DFT results

LDA run on ordered Sn0.5Si0.25Ge0.25Se2, sheet, strained +4.8% along both in-plane axes finished: VBM depth below vacuum = 6.25 eV
HSE03 run on CdSe, sheet (remark: doubtful) finished: calculated direct band gap = 2.371 eV